Computed values

Crystal  Functional  Remark  Work of separation, W_sep [J m⁻²]
(31-41) twin boundary of hexagonal close-packed Ru  r2SCAN  not checked against measurements  4.94
Σ5 (110)/(7-10)[001] asymmetric tilt boundary in an fcc Al bicrystal  PBEsol  not checked against measurements  1.76